First-principles data

When CeC3O6H3 (space group R3m, No. 160) is calculated with PBEsol, the spin polarization around the Fermi energy is 91.84 % and the maximum site-projected spin moment is 0.955 Bohr magnetons.

When PdAuSn8 (space group C222) (-1.5% uniaxial strain along [010]) is calculated with revPBE, the average DOS within approximately ±0.2 eV of the Fermi level is 0.416 states/eV per atom.

We ran PBEsol on a 2D form of GeSb2S4 (ε_biax = +0.5% in plane) (remark: doubtful) and found that its work function Φ is 5.1 eV.

We ran MS2 on CuBiSCl2 (space group Cmcm) (remark: doubtful) and found that its mh* (harmonic average over directions) is 1.189 m₀.

We ran PBE on Al4HfBa (space group F-43m, No. 216) ((111) plane strained biaxially by +2%) and found that its lattice parameter along the a axis is 8.048 angstrom, its theoretical density is 5.404 g/cc, its mean NN distance is 2.960 angstrom, its distance from aluminum to the closest atom in its first coordination shell is 2.802 angstrom, its largest Al–ligand distance in the first coordination shell is 2.912 angstrom and its (111) out-of-plane strain is -1.669 %.

We ran CHGNet 0.3.0 (machine-learned potential) on Sc2BiTiO6 (space group R3, No. 146) and found that its average volume per atom is 13 Å³/atom.

When B20 cobalt monosilicide (space group P2_13, No. 198) is calculated with PBE, the average volume per atom is 11 Å³/atom.

We ran revPBE on InBe3PAs2 (space group P-6m2, No. 187) and found that its calculated energy gap is 0.0 eV.

When Al6N5As (space group R32, No. 155) (at p = 4.5 GPa) is calculated with HSE06@PBE, the calculated lowest direct bandgap is 1.523 eV.

We ran PET-MAD-S 1.6 (machine-learned potential) on MoV3Ti4N4 (space group Pmm2, No. 25) ((010) plane strained biaxially by -1.5%) and found that its strain-induced change in total energy is 7.647 meV/atom and its half-trace of the in-plane stress tensor (compression negative) is -7.296 GPa.

We ran PBE on ZnMg2O3 (space group P-6m2, No. 187) ((0001) plane strained biaxially by -0.5%) and found that its average volume per atom is 11 Å³/atom.

We ran GFN1-xTB (tight binding) on Ru3TiO8 (space group Immm, No. 71) ((001) plane strained biaxially by -0.8%) and found that its strain-induced change in total energy is 1.496 meV/atom and its half-trace of the in-plane stress tensor (compression negative) is -3.123 GPa.

When CuAu-ordered Ga2AsSb (space group P-4m2, No. 115) is calculated with LDA, the average volume per atom is 25 Å³/atom.

We ran PBEsol on Al3AsSb2 (space group P3m1, No. 156) (strained +1.5% in shear between [0001] and [1-100]) and found that its min. optical phonon freq. at Γ (imag. as negative) is 44.09 1/cm.

We ran r2SCAN on AlGaN2 (space group P4/mmm, No. 123) and found that its bulk elastic modulus is 261 GPa.

When InSc3B2N6 (space group C2, No. 5) is calculated with LDA, the average volume per atom is 12 Å³/atom.

When Si2CGe (space group P3m1, No. 156) (+3% (0001) biaxial strain, out-of-plane dimension fixed) is calculated with PBEsol, the mean NN distance is 2.077 angstrom, the distance from germanium to the closest atom in its first coordination shell is 2.167 angstrom and the largest Ge–ligand distance in the first coordination shell is 2.167 angstrom.

We ran PBE on Hf3Si3N8 (space group P-6, No. 174) and found that its calculated lowest direct bandgap is 2.234 eV.

We ran PET-OMat-S (machine-learned potential) on HfSnO4 (space group Cmmm) (+1.5% shear strain between [010] and [001]) and found that its strain-induced change in total energy is 0.797 meV/atom and its shear component of the stress tensor is 1.333 GPa.

We ran PBE on a 2D form of TiSSe (lattice parameters set to ZrSSe values) (remark: doubtful) and found that its electron affinity (EA) is 5.5 eV.

We ran PBE on Sc2Ge2Te5 (space group P-3m1, No. 164) and found that its electron band mass is 0.51 m₀.

When Hg2ZnCdTe4 (space group P-42m, No. 111) (uniaxial strain ε = +1% along [001]) is calculated with PBEsol, the average volume per atom is 33 Å³/atom.

When a 2D form of WSSe (ε_biax = +1.5% in plane) is calculated with Stillinger-Weber (force field) (remark: without LO-TO splitting), the highest-frequency Γ mode without LO–TO splitting is 483 1/cm.

We ran rev-vdW-DF2 on a sheet of GeSc2Se2Te2 (+1% biaxial strain in its plane) (remark: doubtful) and found that its work function Φ is 5.3 eV.